DFT results

With r2SCAN, we obtain for Hf3Si2 (#127) a square root of the per-axis mean-square displacement (MSD) of Hf at 298 K of 0.058 angstrom and a square root of the per-axis mean-square displacement (MSD) of Si at 298 K of 0.063 angstrom.
Calculations on YCu2InO4 (#164) with r2SCAN yield a square root of the per-axis mean-square displacement (MSD) of Y at 298 K of 0.089 angstrom, a square root of the per-axis mean-square displacement (MSD) of Cu at 298 K of 0.113 angstrom, a square root of the per-axis mean-square displacement (MSD) of In at 298 K of 0.077 angstrom and a square root of the per-axis mean-square displacement (MSD) of O at 298 K of 0.084 angstrom.
With r2SCAN, we obtain for nickel monoboride (#62) a square root of the per-axis mean-square displacement (MSD) of Ni at 298 K of 0.065 angstrom and a square root of the per-axis mean-square displacement (MSD) of B at 298 K of 0.067 angstrom.
Calculations on Ca4RuO6 (#167) with r2SCAN yield a square root of the per-axis mean-square displacement (MSD) of Ca at 298 K of 0.079 angstrom, a square root of the per-axis mean-square displacement (MSD) of Ru at 298 K of 0.057 angstrom and a square root of the per-axis mean-square displacement (MSD) of O at 298 K of 0.085 angstrom.
Calculations on Ag3Bi3MnSe8 (R-3m) with r2SCAN+rVV10 yield a square root of the per-axis mean-square displacement (MSD) of Ag at 298 K of 0.134 angstrom, a square root of the per-axis mean-square displacement (MSD) of Bi at 298 K of 0.113 angstrom, a square root of the per-axis mean-square displacement (MSD) of Mn at 298 K of 0.109 angstrom and a square root of the per-axis mean-square displacement (MSD) of Se at 298 K of 0.125 angstrom.
Calculations on CaFeTi(PO4)3 (#161) with r2SCAN+U yield a square root of the per-axis mean-square displacement (MSD) of Ca at 298 K of 0.102 angstrom, a square root of the per-axis mean-square displacement (MSD) of Fe at 298 K of 0.071 angstrom, a square root of the per-axis mean-square displacement (MSD) of Ti at 298 K of 0.066 angstrom, a square root of the per-axis mean-square displacement (MSD) of P at 298 K of 0.066 angstrom and a square root of the per-axis mean-square displacement (MSD) of O at 298 K of 0.106 angstrom.
Calculations on FeCrF6 (#148) with r2SCAN+U yield a square root of the per-axis mean-square displacement (MSD) of Fe at 298 K of 0.071 angstrom, a square root of the per-axis mean-square displacement (MSD) of Cr at 298 K of 0.068 angstrom and a square root of the per-axis mean-square displacement (MSD) of F at 298 K of 0.100 angstrom.
With r2SCAN+U, we obtain for PrCrTeO6 (#163) a square root of the per-axis mean-square displacement (MSD) of Pr at 298 K of 0.075 angstrom, a square root of the per-axis mean-square displacement (MSD) of Cr at 298 K of 0.063 angstrom, a square root of the per-axis mean-square displacement (MSD) of Te at 298 K of 0.058 angstrom and a square root of the per-axis mean-square displacement (MSD) of O at 298 K of 0.083 angstrom.
Calculations on molybdenum diphosphide (#36) with r2SCAN yield a square root of the per-axis mean-square displacement (MSD) of Mo at 298 K of 0.047 angstrom and a square root of the per-axis mean-square displacement (MSD) of P at 298 K of 0.060 angstrom.
With r2SCAN, we obtain for Lu4Hf3O12 (#2) a square root of the per-axis mean-square displacement (MSD) of Lu at 298 K of 0.062 angstrom, a square root of the per-axis mean-square displacement (MSD) of Hf at 298 K of 0.059 angstrom and a square root of the per-axis mean-square displacement (MSD) of O at 298 K of 0.075 angstrom.
Calculations on Zn2MoO4(SeO3) (#4) with r2SCAN yield a square root of the per-axis mean-square displacement (MSD) of Zn at 298 K of 0.107 angstrom, a square root of the per-axis mean-square displacement (MSD) of Mo at 298 K of 0.102 angstrom, a square root of the per-axis mean-square displacement (MSD) of Se at 298 K of 0.097 angstrom and a square root of the per-axis mean-square displacement (MSD) of O at 298 K of 0.131 angstrom.
With r2SCAN+rVV10, we obtain for Na3Tl3CaI8 (#166) a square root of the per-axis mean-square displacement (MSD) of Na at 298 K of 0.188 angstrom, a square root of the per-axis mean-square displacement (MSD) of Tl at 298 K of 0.189 angstrom, a square root of the per-axis mean-square displacement (MSD) of Ca at 298 K of 0.161 angstrom and a square root of the per-axis mean-square displacement (MSD) of I at 298 K of 0.169 angstrom.
Calculations on K2Cd2OSe2 (#12) with r2SCAN+rVV10 yield a square root of the per-axis mean-square displacement (MSD) of K at 298 K of 0.145 angstrom, a square root of the per-axis mean-square displacement (MSD) of Cd at 298 K of 0.126 angstrom, a square root of the per-axis mean-square displacement (MSD) of O at 298 K of 0.144 angstrom and a square root of the per-axis mean-square displacement (MSD) of Se at 298 K of 0.123 angstrom.
With r2SCAN+U+rVV10, we obtain for molybdenum(III) iodide (#193) a square root of the per-axis mean-square displacement (MSD) of Mo at 298 K of 0.135 angstrom and a square root of the per-axis mean-square displacement (MSD) of I at 298 K of 0.157 angstrom.
With r2SCAN+rVV10, we obtain for thallium chloroplatinate (#225) a square root of the per-axis mean-square displacement (MSD) of Tl at 298 K of 0.176 angstrom, a square root of the per-axis mean-square displacement (MSD) of Pt at 298 K of 0.106 angstrom and a square root of the per-axis mean-square displacement (MSD) of Cl at 298 K of 0.150 angstrom.
With r2SCAN, we obtain for Sr2ZnScO5 (#36) a square root of the per-axis mean-square displacement (MSD) of Sr at 298 K of 0.082 angstrom, a square root of the per-axis mean-square displacement (MSD) of Zn at 298 K of 0.090 angstrom, a square root of the per-axis mean-square displacement (MSD) of Sc at 298 K of 0.079 angstrom and a square root of the per-axis mean-square displacement (MSD) of O at 298 K of 0.089 angstrom.
With r2SCAN, we obtain for Sr2PdIrO6 (#12) a square root of the per-axis mean-square displacement (MSD) of Sr at 298 K of 0.090 angstrom, a square root of the per-axis mean-square displacement (MSD) of Pd at 298 K of 0.067 angstrom, a square root of the per-axis mean-square displacement (MSD) of Ir at 298 K of 0.064 angstrom and a square root of the per-axis mean-square displacement (MSD) of O at 298 K of 0.092 angstrom.
Calculations on Bi3InMo2O12 (C2/c) with r2SCAN yield a square root of the per-axis mean-square displacement (MSD) of Bi at 298 K of 0.087 angstrom, a square root of the per-axis mean-square displacement (MSD) of In at 298 K of 0.080 angstrom, a square root of the per-axis mean-square displacement (MSD) of Mo at 298 K of 0.088 angstrom and a square root of the per-axis mean-square displacement (MSD) of O at 298 K of 0.109 angstrom.
Calculations on α-CaAlF5 (C2/c) with r2SCAN yield a square root of the per-axis mean-square displacement (MSD) of Ca at 298 K of 0.081 angstrom, a square root of the per-axis mean-square displacement (MSD) of Al at 298 K of 0.075 angstrom and a square root of the per-axis mean-square displacement (MSD) of F at 298 K of 0.123 angstrom.
Calculations on GaAl3O6 (#2) with r2SCAN yield a square root of the per-axis mean-square displacement (MSD) of Ga at 298 K of 0.058 angstrom, a square root of the per-axis mean-square displacement (MSD) of Al at 298 K of 0.059 angstrom and a square root of the per-axis mean-square displacement (MSD) of O at 298 K of 0.065 angstrom.
Calculations on RbTaCl6 (#15) with r2SCAN+rVV10 yield a square root of the per-axis mean-square displacement (MSD) of Rb at 298 K of 0.188 angstrom, a square root of the per-axis mean-square displacement (MSD) of Ta at 298 K of 0.125 angstrom and a square root of the per-axis mean-square displacement (MSD) of Cl at 298 K of 0.160 angstrom.
With r2SCAN+rVV10, we obtain for YPSe3S (P-1) a square root of the per-axis mean-square displacement (MSD) of Y at 298 K of 0.123 angstrom, a square root of the per-axis mean-square displacement (MSD) of P at 298 K of 0.114 angstrom, a square root of the per-axis mean-square displacement (MSD) of Se at 298 K of 0.130 angstrom and a square root of the per-axis mean-square displacement (MSD) of S at 298 K of 0.124 angstrom.
Calculations on LiCoAsO4 (Pnma) with r2SCAN+U yield a square root of the per-axis mean-square displacement (MSD) of Li at 298 K of 0.143 angstrom, a square root of the per-axis mean-square displacement (MSD) of Co at 298 K of 0.076 angstrom, a square root of the per-axis mean-square displacement (MSD) of As at 298 K of 0.069 angstrom and a square root of the per-axis mean-square displacement (MSD) of O at 298 K of 0.090 angstrom.
With r2SCAN+rVV10, we obtain for bismuth(V) fluoride (#87) a square root of the per-axis mean-square displacement (MSD) of Bi at 298 K of 0.108 angstrom and a square root of the per-axis mean-square displacement (MSD) of F at 298 K of 0.152 angstrom.
With r2SCAN+U, we obtain for K2Zn4Mn2Si4O15 (#44) a square root of the per-axis mean-square displacement (MSD) of K at 298 K of 0.133 angstrom, a square root of the per-axis mean-square displacement (MSD) of Zn at 298 K of 0.086 angstrom, a square root of the per-axis mean-square displacement (MSD) of Mn at 298 K of 0.090 angstrom, a square root of the per-axis mean-square displacement (MSD) of Si at 298 K of 0.079 angstrom and a square root of the per-axis mean-square displacement (MSD) of O at 298 K of 0.113 angstrom.
Calculations on Nd4N2Te3 (#62) with r2SCAN+rVV10 yield a square root of the per-axis mean-square displacement (MSD) of Nd at 298 K of 0.092 angstrom, a square root of the per-axis mean-square displacement (MSD) of N at 298 K of 0.093 angstrom and a square root of the per-axis mean-square displacement (MSD) of Te at 298 K of 0.102 angstrom.
With r2SCAN, we obtain for Ba2HfO4 (I4/mmm) a square root of the per-axis mean-square displacement (MSD) of Ba at 298 K of 0.084 angstrom, a square root of the per-axis mean-square displacement (MSD) of Hf at 298 K of 0.059 angstrom and a square root of the per-axis mean-square displacement (MSD) of O at 298 K of 0.101 angstrom.
With r2SCAN+rVV10, we obtain for K2MnSe2 (#72) a square root of the per-axis mean-square displacement (MSD) of K at 298 K of 0.156 angstrom, a square root of the per-axis mean-square displacement (MSD) of Mn at 298 K of 0.125 angstrom and a square root of the per-axis mean-square displacement (MSD) of Se at 298 K of 0.139 angstrom.
Calculations on Sr2TiO3F2 (P4/nmm) with r2SCAN yield a square root of the per-axis mean-square displacement (MSD) of Sr at 298 K of 0.088 angstrom, a square root of the per-axis mean-square displacement (MSD) of Ti at 298 K of 0.071 angstrom, a square root of the per-axis mean-square displacement (MSD) of O at 298 K of 0.099 angstrom and a square root of the per-axis mean-square displacement (MSD) of F at 298 K of 0.115 angstrom.
With r2SCAN+rVV10, we obtain for CaSeO4·2H2O (C2/c) a square root of the per-axis mean-square displacement (MSD) of Ca at 298 K of 0.106 angstrom, a square root of the per-axis mean-square displacement (MSD) of H at 298 K of 0.192 angstrom, a square root of the per-axis mean-square displacement (MSD) of Se at 298 K of 0.097 angstrom and a square root of the per-axis mean-square displacement (MSD) of O at 298 K of 0.137 angstrom.
Calculations on post-perovskite calcium tin oxide with r2SCAN yield a square root of the per-axis mean-square displacement (MSD) of Ca at 298 K of 0.078 angstrom, a square root of the per-axis mean-square displacement (MSD) of Sn at 298 K of 0.057 angstrom and a square root of the per-axis mean-square displacement (MSD) of O at 298 K of 0.072 angstrom.
With r2SCAN, we obtain for Ca3IrO6 (#14) a square root of the per-axis mean-square displacement (MSD) of Ca at 298 K of 0.087 angstrom, a square root of the per-axis mean-square displacement (MSD) of Ir at 298 K of 0.057 angstrom and a square root of the per-axis mean-square displacement (MSD) of O at 298 K of 0.092 angstrom.